formula & symmetry & case & theory & remark & result \\
\hline
tetragonal Cd$_{3}$PbSe$_{4}$ & I$\bar{4}$2m & - & SOGGA & - & harmonic mean of the directional hole effective masses 0.804 m_e; G$_{VRH}$ 4.97 GPa; Hill-averaged Young's modulus 14.40 GPa; single-crystal elastic constant C11 56.08 GPa; single-crystal elastic constant C12 44.06 GPa; single-crystal elastic constant C13 43.67 GPa \\
InZr$_{3}$ & - & film with its surfaces parallel to the (0001) planes, about 10 Å thick, with tin in place of the outermost indium & DFT (LDA) & - & electron work function 4.37 eV \\
Fe6AlGaB & P-6 & - & MACE-MPA-0 (machine-learned potential) & - & formation energy from the elements -0.17 eV/atom \\
trigonal ordered YCuGe$_{0.5}$Sn$_{0.5}$(11$\bar{2}$0) surface & P3m1 & 8.7 Å thick & r²SCAN+SOC & doubtful & electron work function 3.69 eV \\
hexagonal Mo$_{2}$NiRu$_{3}$(11$\bar{2}$0) surface & P$\bar{6}$m2 & 4.1 Å thick & DFT (LDA) & doubtful: it includes the strain energy of another functional's geometry & E$_{surf}$ 3.25 J/m² \\
monoclinic Bi$_{3}$Ge$_{4}$S$_{4}$SbTe$_{6}$ & Cm & - & r²SCAN+rVV10 & - & harmonic mean of the directional hole effective masses 0.388 m_e \\
triclinic AsCuO$_{4}$Pb & P$\bar{1}$ & - & DFT-r2SCAN & - & theoretical minimum vertical band gap 2.315 eV \\
tetragonal Hf$_{2}$NNiZn(1 0 0) surface & P4/nmm & 11.9 Å thick & r²SCAN+SOC & - & electron work function 3.84 eV \\
trigonal cesium hexachlorostannate (Cs$_{2}$SnCl$_{6}$) & P$\bar{3}$m1 & (10$\bar{1}$0) facet, 12.5 Å thick & DFT-r2SCAN & - & E$_{surf}$ 0.13 J/m² \\
trigonal Ag$_{3}$S$_{6}$ScY$_{2}$ & P31m & - & DFT-r2SCAN & - & V/N 22.5 Å³ per atom \\
cubic NNi$_{8}$(1 1 1) surface & Fm$\bar{3}$m & 12.3 Å thick & DFT-r2SCAN & - & E$_{surf}$ 2.11 J/m² \\
rhombohedral AlFeRu$_{2}$ & R$\bar{3}$m & Hf$_{\mathrm{Fe}}$ center, substituted fraction x = 1/8 & DFT-r2SCAN & doubtful: it includes the strain energy of another functional's geometry & substitutional energy -1.79 eV \\
La3In2 & Immm & (010) surface, 3.7 Å film & DFT-HSE06 & doubtful: it includes the strain energy of another functional's geometry & E$_{surf}$ 1.12 J/m² \\
Cd4FeOSe4 & I-4 & - & r²SCAN+rVV10 & - & density of states within about 0.4 eV of the Fermi energy 0.133 states/eV per atom; spin polarization near the Fermi level -94.88 %; max. atomic spin moment m$_{s}$ 3.439 μ_B \\
orthorhombic PdScSi(0 0 1) surface & Pnma & 11.2 Å thick & DFT-HSE06 & - & electron work function 3.35 eV \\
tetragonal Ca$_{4}$Ga$_{2}$N & I4$_{1}$/amd & - & DFT-PBEsol & without LO-TO splitting & ω$_{max}$(Γ) 404 cm⁻¹ \\
tetragonal HfInTi$_{2}$ & P4/mmm & - & DFT-r2SCAN & - & lattice parameter a 4.265 Å; cell parameter along the c axis 4.209 Å; theoretical density 8.440 g/cm³; average nearest-neighbour interatomic distance 2.996 Å; Ti–neighbour distance averaged over the 12 closest atoms 3.002 Å \\
orthorhombic LaMg$_{2}$Pd & Cmcm & - & SevenNet-l3i5 (machine-learned potential) & - & V/N 23.9 Å³ per atom \\
IrAlF6 & R-3 & neutral Al vacancy, 32-atom cell, from the pure elements & SevenNet-l3i5+D3(BJ) (machine-learned potential) & - & formation energy 8.89 eV \\
rhombohedral ordered Cd$_{0.75}$Zn$_{0.25}$S & R3m & In$_{\mathrm{Zn}}$ center, substituted fraction x = 1/4 & DFT-r2SCAN & doubtful & substitutional energy 1.17 eV \\
tetragonal AuBaMg(1 0 1) surface & P4/nmm & 7.9 Å thick & DFT-PBEsol & - & density of states within about 0.2 eV of the Fermi energy 0.705 states/eV per atom \\
tetragonal lanthanum diantimonide (LaSb$_{2}$) & P4/nmm & (1 0 0) facet, 4.5 Å thick & DFT-PBEsol & - & electron work function 3.75 eV \\
monoclinic Ag$_{3}$O$_{8}$P$_{2}$Sc & C2/m & - & DFT-PBEsol & doubtful & harmonic mean of the directional hole effective masses 3.069 m_e \\
monoclinic La$_{4}$PtS$_{2}$Se & P2/m & P$_{\mathrm{S}}$ center (site 1 of 2), substituted fraction x = 1/8 & r²SCAN+SOC & doubtful: it includes the strain energy of another functional's geometry & substitutional energy 1.22 eV \\